r2SCAN run on MgHgZn2Se4 (space group I-42m) finished: static dielectric constant ε0 = 11.0
PBEsol run on K2Be2PAs (space group P-6m2) (remark: doubtful) finished: static dielectric constant ε0 = 9.8
r2SCAN run on SrPtTeO6 (space group P312), -4.5% biaxial strain in the (0001) plane finished: static dielectric constant ε0 = 8.3
r2SCAN run on MgAl4As4Se (space group R3m) finished: static dielectric constant ε0 = 9.7
PBEsol run on CsCl2 (space group I4/mmm) finished: static dielectric constant ε0 = 9.1
r2SCAN run on ScInN2 (space group R3m) (remark: doubtful) finished: static dielectric constant ε0 = 12.2
PBEsol run on Sr2AuO2I (space group R-3m) finished: static dielectric constant ε0 = 8.8
PBEsol run on LaLu3N2Se2F2 (space group Cm), -0.5% biaxial strain in the (010) plane finished: static dielectric constant ε0 = 15.2
r2SCAN run on Na2HgBr3Cl (space group Amm2) finished: static dielectric constant ε0 = 7.6
PBEsol run on CsK4H5 (space group C2/m) finished: static dielectric constant ε0 = 9.4
r2SCAN run on NaLaSeS (space group C2/m) finished: static dielectric constant ε0 = 14.1
r²SCAN+D4 run on MgCd2BeS4 (space group Pm) finished: static dielectric constant ε0 = 8.4
BLYP run on K3InCl6 (space group R-3) finished: static dielectric constant ε0 = 6.7
r²SCAN+D3(BJ)-ATM run on γ-Ca2SiO4 (space group Pnma) finished: static dielectric constant ε0 = 7.5
r2SCAN run on AlGa3Si2O10 (space group Pnn2) finished: static dielectric constant ε0 = 8.2
r2SCAN run on MgHgC4N4S4 (space group I-4), on the lattice of CdHgC4N4S4 finished: static dielectric constant ε0 = 5.6